Computed values

| Crystal | Symmetry | System | Theory | Remark | Result |
|---|---|---|---|---|---|
| tetragonal LiRhSn₄ | I4/mcm | r2SCAN structure | PBEsol + Boltzmann transport with a constant mean free path | the same calculation in r2SCAN missed its lab check; a component's sign depends on the scattering that is assumed; may not be converged; so anisotropic that a polycrystal's value can lie far from the mean | 295 K ordinary Hall coeff. (low field, B along a, − for electrons, + for holes) -0.516 ×10⁻¹⁰ m³/C; low-field ordinary Hall coeff. (295 K, B ∥ c, n-type negative) 16.4 ×10⁻¹⁰ m³/C; ordinary R_H at 295 K (low-field limit, directional average, negative if electron-like) 5.12 ×10⁻¹⁰ m³/C |
| arsenopyrite-type cobalt diantimonide | - | r2SCAN structure, axes b < a < c | r²SCAN + spin-orbit coupling + Boltzmann transport with a constant relaxation time | the same calculation in r2SCAN missed its lab check on Hall coefficients for a constant mean free path; its Fermi surface is small, so slight doping could change this greatly; a component's sign depends on the scattering that is assumed | ordinary R_H at 295 K (low-field limit, directional average, negative if electron-like) 173 ×10⁻¹⁰ m³/C |
| hexagonal B₃ClLa₂ | P6̄m2 | r2SCAN structure | r²SCAN + spin-orbit coupling + Boltzmann transport with a constant mean free path | the same calculation in r2SCAN missed its lab check; the mean Hall coefficient's sign depends on the scattering that is assumed | 295 K ordinary Hall coeff. (low field, B along a, − for electrons, + for holes) -2.22 ×10⁻¹⁰ m³/C; low-field ordinary Hall coeff. (295 K, B ∥ c, n-type negative) -4.45 ×10⁻¹⁰ m³/C; ordinary R_H at 295 K (low-field limit, directional average, negative if electron-like) -2.96 ×10⁻¹⁰ m³/C |
| Zr5CuBi3 | P63/mcm | r2SCAN structure | r²SCAN + Boltzmann transport with a constant mean free path | this method missed its lab check; the bands' parts of the mean Hall coefficient nearly cancel, so unequal scattering could change even its sign; so anisotropic that a polycrystal's value can lie far from the mean | 295 K ordinary Hall coeff. (low field, B along a, − for electrons, + for holes) 3.52 ×10⁻¹⁰ m³/C; low-field ordinary Hall coeff. (295 K, B ∥ c, n-type negative) -10.3 ×10⁻¹⁰ m³/C; ordinary R_H at 295 K (low-field limit, directional average, negative if electron-like) -1.09 ×10⁻¹⁰ m³/C |
| tetragonal dimolybdenum boride | - | r2SCAN structure | r²SCAN + Boltzmann transport with a constant mean free path | this method missed its lab check; the lattice has imaginary phonons at 295 K in one or more functionals | 295 K ordinary Hall coeff. (low field, B along a, − for electrons, + for holes) -1.60 ×10⁻¹⁰ m³/C; low-field ordinary Hall coeff. (295 K, B ∥ c, n-type negative) -0.194 ×10⁻¹⁰ m³/C; ordinary R_H at 295 K (low-field limit, directional average, negative if electron-like) -1.13 ×10⁻¹⁰ m³/C |
| hexagonal SrZn₅ | P6/mmm | r2SCAN structure | LAK + Boltzmann transport with a constant relaxation time | the same calculation in r2SCAN missed its lab check on Hall coefficients for a constant mean free path | 295 K ordinary Hall coeff. (low field, B along a, − for electrons, + for holes) 0.461 ×10⁻¹⁰ m³/C; low-field ordinary Hall coeff. (295 K, B ∥ c, n-type negative) 1.14 ×10⁻¹⁰ m³/C; ordinary R_H at 295 K (low-field limit, directional average, negative if electron-like) 0.686 ×10⁻¹⁰ m³/C |
| tetragonal As₂Ru₂Sr | I4/mmm | r2SCAN structure | r²SCAN + spin-orbit coupling + Boltzmann transport with a constant mean free path | the same calculation in r2SCAN missed its lab check; the mean Hall coefficient's sign depends on the scattering that is assumed | 295 K ordinary Hall coeff. (low field, B along a, − for electrons, + for holes) 4.78 ×10⁻¹⁰ m³/C; low-field ordinary Hall coeff. (295 K, B ∥ c, n-type negative) -6.35 ×10⁻¹⁰ m³/C; ordinary R_H at 295 K (low-field limit, directional average, negative if electron-like) 1.07 ×10⁻¹⁰ m³/C |
| YOsB2 | Pnma | r2SCAN structure, axes b < a < c | HSE06 + Boltzmann transport with a constant mean free path | the same calculation in r2SCAN missed its lab check; a component's sign depends on the scattering that is assumed | 295 K ordinary Hall coeff. (low field, B along a, − for electrons, + for holes) -19.8 ×10⁻¹⁰ m³/C; low-field Hall coefficient R_0 for H ∥ b at T = 295 K 20.8 ×10⁻¹⁰ m³/C; low-field ordinary Hall coeff. (295 K, B ∥ c, n-type negative) 3.29 ×10⁻¹⁰ m³/C; ordinary R_H at 295 K (low-field limit, directional average, negative if electron-like) 1.44 ×10⁻¹⁰ m³/C |
| orthorhombic B₃Nb₂ | Cmcm | r2SCAN structure, axes c < a < b | LAK + Boltzmann transport with a constant relaxation time | the same calculation in r2SCAN missed its lab check on Hall coefficients for a constant mean free path | 295 K ordinary Hall coeff. (low field, B along a, − for electrons, + for holes) -0.938 ×10⁻¹⁰ m³/C; low-field Hall coefficient R_0 for H ∥ b at T = 295 K -0.691 ×10⁻¹⁰ m³/C; low-field ordinary Hall coeff. (295 K, B ∥ c, n-type negative) -2.32 ×10⁻¹⁰ m³/C; ordinary R_H at 295 K (low-field limit, directional average, negative if electron-like) -1.32 ×10⁻¹⁰ m³/C |
| hexagonal NiPPd | P6̄2m | r2SCAN structure | HSE06 + Boltzmann transport with a constant relaxation time | the same calculation in r2SCAN missed its lab check on Hall coefficients for a constant mean free path; a component's sign depends on the scattering that is assumed | 295 K ordinary Hall coeff. (low field, B along a, − for electrons, + for holes) 3.01 ×10⁻¹⁰ m³/C; low-field ordinary Hall coeff. (295 K, B ∥ c, n-type negative) -2.66 ×10⁻¹⁰ m³/C; ordinary R_H at 295 K (low-field limit, directional average, negative if electron-like) 1.12 ×10⁻¹⁰ m³/C |
| antiperovskite AlCLa₃ | - | r2SCAN structure | PBEsol + Boltzmann transport with a constant relaxation time | the same calculation in r2SCAN missed its lab check on Hall coefficients for a constant mean free path | ordinary Hall effect (OHE) coefficient at 295 K (weak field, negative for electrons) 5.59 ×10⁻¹⁰ m³/C |
| KHgAs | P63/mmc | r2SCAN structure | HSE06 + Boltzmann transport with a constant mean free path | the same calculation in r2SCAN missed its lab check; without dispersion, so weakly bound layers or chains may lie too far apart; its Fermi surface is small, so slight doping could change this greatly; it has a gap, or nearly one, in some functional, so may be no metal; the mean Hall coefficient's sign depends on the scattering that is assumed; may not be converged; so anisotropic that a polycrystal's value can lie far from the mean | 295 K ordinary Hall coeff. (low field, B along a, − for electrons, + for holes) 797 ×10⁻¹⁰ m³/C; low-field ordinary Hall coeff. (295 K, B ∥ c, n-type negative) -933 ×10⁻¹⁰ m³/C; ordinary R_H at 295 K (low-field limit, directional average, negative if electron-like) 220 ×10⁻¹⁰ m³/C |